{"formula": "Ni3Cu3Al2(11-20) surface", "sg": "R-3m", "case": "6.1 Å thick film", "xc": "MACE-MPA-0 (machine-learned potential)", "surface energy [J/m2]": 1.66}
{"formula": "SnGeSe4", "sg": "I-4", "xc": "GW (G0W0 from PBE)", "calculated band gap [eV]": 2.09}
{"formula": "In2SeS", "sg": "R3m", "case": "two-dimensional crystal, 2L", "xc": "RPBE+D3", "remark": "doubtful", "ionization energy [eV]": 5.61}
{"formula": "YSc2InN4", "sg": "I-4m2", "xc": "PW91", "calculated smallest direct gap [eV]": 0.724}
{"formula": "AlAg3", "sg": "Pm-3m", "xc": "DFT (PBE)", "elastic Debye temperature [K]": 236.7}
{"formula": "FeSi-type RhSn(001) surface", "case": "10.3 Å thick film", "xc": "r2SCAN meta-GGA", "mean distance to the nearest neighbour [Å]": 2.655, "distance between the film's outermost nuclei [Å]": 8.688, "shortest distance between two atoms [Å]": 2.619}
{"formula": "BiSb3SeTe5(010) surface", "sg": "Cm", "case": "6.4 Å thick film", "xc": "DFT (PBE)", "calculated band gap [eV]": 0.20}
{"formula": "TiNbInC", "sg": "P-6m2", "case": "B_C center, on 1 of 8 sublattice sites", "xc": "DFT (PBE)", "substitution energy [eV]": 0.73}
{"formula": "Bi2Te3", "case": "two-dimensional crystal", "xc": "HSE06 hybrid DFT", "calculated widest gap near the Fermi level [eV]": 1.472, "calculated gap between filled and empty levels [eV]": 1.472}
{"formula": "Co3Cu2", "sg": "Immm", "case": "(001) surface, 12.6 Å film", "xc": "vdW-DF-cx", "remark": "doubtful: it includes the strain energy of another functional's geometry", "surface energy [J/m2]": 2.56}
{"formula": "TiSnSe4", "sg": "P2/m", "case": "Bi substituting for Se (next to 1 Sn and 2 Ti), 1 in 16", "xc": "PBE+D3(BJ)", "substitution energy [eV]": 0.37}
{"formula": "Cd2Zn3S4Se", "sg": "Cm", "case": "neutral V_Cd center (site 2 of 2), 30-site supercell", "xc": "PBE+D2", "remark": "doubtful: the moment doesn't fit the electron count, so bands are partly filled on this k-mesh", "net spin moment of the cell [μB]": 0.633, "largest spin moment on one atom [μB]": 0.095}
{"formula": "LiMgPdSn-type VFeCoAl(110) surface", "case": "4.0 Å thick film", "xc": "AM05", "density of states within about 0.2 eV of the Fermi level [states/eV per atom]": 0.872, "largest spin moment on one atom [μB]": 0.011}
{"formula": "Ga4AlP2As3", "sg": "R3m", "case": "(11-20) surface, 7.9 Å film", "xc": "HSE06 hybrid DFT", "calculated band gap [eV]": 1.74}
{"formula": "W3Mo2(001) surface", "sg": "C2/m", "case": "5.0 Å thick film", "xc": "PW91", "work function [eV]": 3.87}
{"formula": "In2AlAs2Sb", "sg": "P3m1", "case": "Te_Sb center, (0001) biaxial strain ε_∥ = -1.6% (ordered-cell indexing), 1 of 4 sublattice sites", "xc": "DFT-LDA", "calculated gap between filled and empty levels [eV]": 0.000}